First-principles data

At the PBEsol+D3(BJ) level, SnO (Pmn21) (-1% uniaxial strain along [001]) (remark: doubtful: it relaxed to a cell whose proportions differ from the given one's by over 8%; without LO-TO splitting) shows a highest optical phonon frequency at Γ of 459 cm⁻¹. When InN (P63mc) is measured, the band gap is 0.7 eV (wurtzite, 298 K, approximate). At the HSE03 level, wurtzite InN (P63mc) shows a computed E_g of 0.54 eV.